DFT results

formula  space group  system  method  remark  result  experimental value
AlAgS2  P3m1  -  r2SCAN meta-GGA  -  elastic constant (C11) 136 GPa; elastic constant (C12) 53.7 GPa; elastic constant (C13) 49.6 GPa; elastic constant (C33) 185 GPa; elastic constant (C44) 19.7 GPa; elastic constant (C14) -0.4 GPa  -
BiZn2Au2  I4/mmm  -  r2SCAN meta-GGA  -  plasma frequency 6.84 eV; rms Fermi velocity 9.97 ×10⁵ m/s; resistivity times mean free path 10.8 ×10⁻¹⁶ Ω m²; lowest plasma frequency 5.46 eV; highest plasma frequency 7.43 eV; resistivity times mean free path along best axis 9.38 ×10⁻¹⁶ Ω m²  -
Rh3Y4Si  Pmm2  -  r2SCAN meta-GGA  metallic, and in good metals electrons carry most of the heat  bulk over shear modulus 4.01; longitudinal sound speed 4.35 km/s; transverse sound speed 1.88 km/s; mean sound speed 2.13 km/s; Debye temperature 228 K; minimum lattice thermal conductivity 0.58 W/(m K)  -
Bi4Pd15V  P4/mmm  -  r2SCAN meta-GGA  -  net magnetic moment 0.1 μB/atom  -
Rb6UMo4O18  C2/c  -  r2SCAN meta-GGA  -  volume 19 Å³/atom  -
SnInBa2  P21/m  -  r2SCAN meta-GGA  -  mean Bader charge (Ba) 1.19 e; mean Bader charge (In) -0.94 e; mean Bader charge (Sn) -1.45 e  -
Cr3BaRb2F12  R-3m  -  r2SCAN+U  -  volume 16 Å³/atom  -
InAsSe3  C2/m  -  r2SCAN+rVV10  -  mean Bader charge (In) 1.16 e; mean Bader charge (As) 0.51 e; mean Bader charge (Se) -0.56 e  -
ZrSe2I2  C2/m  -  r2SCAN+rVV10 shifted to the HSE06 gap  -  calculated onset above band gap 0.13 eV; onset of direct absorption at 10 per μm 2.56 eV; direct absorption at 589 nm 4.1 per μm; efficiency of an ideal solar cell 0.5 μm thick by direct absorption 21.1 %  -
FeMnV4  C2/m  -  r2SCAN meta-GGA  -  resistivity times mean free path along worst axis 20.7 ×10⁻¹⁶ Ω m²  -
Ag2CeNa2S4  C2/m  -  r2SCAN meta-GGA  -  band centre from the valence band top (filled shells, S 3p) -2.21 eV  -
C18H32CuN2O16  P-1  -  r2SCAN+rVV10  -  quadrupole coupling size (Cu) 92.1 MHz; highest NQR line (Cu) 46.1 MHz  -
Ag6Pt5  C2/m  -  r2SCAN meta-GGA  -  unscreened plasma energy of free electrons 5.21 eV; least unscreened plasma energy over polarisations 4.18 eV; lowest plasmon 22.47 eV; plasmonic quality −ε1/ε2 at 633 nm 0.46; sunlight absorbed by an opaque piece 34 %; daylight through a 10 nm film 26 %  -
RhPdSn  Pnma  -  r2SCAN meta-GGA  -  elastic constant (C44) 54.2 GPa; elastic constant (C55) 26.6 GPa; elastic constant (C66) 34.5 GPa  -
Al3Ir2NiHf3  P-62m  -  r2SCAN meta-GGA  -  volume 16 Å³/atom  -
Sr2InSn  P4/mmm  119Sn Mössbauer spectrum  r2SCAN meta-GGA  -  isomer shift against CaSnO3 or SnO2 (Sn) 2.23 mm/s; quadrupole splitting (Sn) -0.27 mm/s; field gradient Vzz (Sn) 3.21 ×10²¹ V/m²; field gradient's asymmetry (Sn) 0.00  -
LaLiGeO4  Pbcn  -  r2SCAN shifted to the HSE06 gap  -  onset of direct absorption at 1 per μm 6.35 eV; calculated onset above band gap 0.13 eV; onset of direct absorption at 10 per μm 6.85 eV; direct absorption at 589 nm 0.00 per μm; efficiency of an ideal solar cell 0.5 μm thick by direct absorption 0.0 %  -
SnNbCo2  Fm-3m  -  r2SCAN meta-GGA  -  sizes of spin moments (with spin-orbit coupling, Co) 1.44 μB; sizes of spin moments (with spin-orbit coupling, Nb) 0.20 μB; net spin moment (with spin-orbit coupling) 2.99 μB per formula unit  -
Pu2AcCs3Te6  C2/m  -  r2SCAN+rVV10  -  volume 42 Å³/atom  -
SnZnK2  Cmcm  -  r2SCAN meta-GGA  -  formation energy -0.3 eV/atom  -
Rh7Sr2P6  P-421m  -  r2SCAN meta-GGA  -  elastic constant (C11) 235 GPa; elastic constant (C12) 104 GPa; elastic constant (C13) 97.4 GPa; elastic constant (C33) 209 GPa; elastic constant (C44) 68.4 GPa; elastic constant (C66) 48.3 GPa  -
AlCd2NaS4  I-42m  -  r2SCAN + SOC  -  valence spin splitting 0.00 meV; conduction spin splitting 0.00 meV  -
VCe2Cs2Se6  C2/m  -  r2SCAN+rVV10  -  net magnetic moment 0.3 μB/atom  -
CuAc4O7  C2/m  -  r2SCAN meta-GGA  -  volume 17 Å³/atom  -
CrCl2  Pnnm  -  r2SCAN+U  -  energy above hull 0.0 meV/atom; density 2.90 g/cm³  density = 2.9 g/cm³ (298 K)
ZnIr2HfLa  I-4m2  -  r2SCAN meta-GGA  -  plasma frequency 3.64 eV; rms Fermi velocity 4.57 ×10⁵ m/s; resistivity times mean free path 18.2 ×10⁻¹⁶ Ω m²; lowest plasma frequency 3.57 eV; highest plasma frequency 3.76 eV; resistivity times mean free path along best axis 17.2 ×10⁻¹⁶ Ω m²  -
Tl4SeClF  P21/m  -  r2SCAN+rVV10  -  mean Bader basin volume (Tl) 29.9 Å³; mean Bader basin volume (Se) 33.0 Å³; mean Bader basin volume (Cl) 31.5 Å³; mean Bader basin volume (F) 14.3 Å³  -
AlPt2Pd8  C2/m  -  r2SCAN meta-GGA  -  absorption of a small sphere in water (400 to 700 nm) 15 μm²/μm³; absorption of a small sphere in water (700 to 1350 nm) 2.8 μm²/μm³  -
Cs5Br4Cl  I4/mmm  -  r2SCAN+rVV10  -  electron density of states mass 0.39 m_e; effective density of conduction states at 300 K 6.1e+18 per cm³; distance to the next conduction band 0.34 eV; hole mass 2.6 m_e; hole density of states mass 12 m_e; effective density of valence states at 300 K 1.1e+21 per cm³  -
Sn2PtRhMg4  P-6m2  -  r2SCAN meta-GGA  -  electrons per atom (filled shells, Rh 4d) 8.8; band centre from the Fermi level (filled shells, Rh 4d) -2.48 eV; electrons per atom (filled shells, Pt 5d) 9.3; band centre from the Fermi level (filled shells, Pt 5d) -3.97 eV; electrons per atom (filled shells, Sn 5s) 1.6; band centre from the Fermi level (filled shells, Sn 5s) -8.04 eV  -
Ho2Zn(SO4)2(TeO3)2  P-1  -  HSE06 hybrid DFT  4f levels left out  calculated band gap 5.8 eV  -
V5Cr  Cmmm  -  r2SCAN meta-GGA  -  formation energy 0.0 eV/atom  -